DFT results

formula; case; functional; remark; (2+/1+) CTL above the VBM [eV]; (2+/1+) CTL below the CBM [eV]; (1+/0) CTL above the VBM [eV]; (1+/0) CTL below the CBM [eV]
cubic AlP; I-for-P substitution; DFT-HSE06; a charge may not be stable; 1.90; 0.38; 2.11; 0.17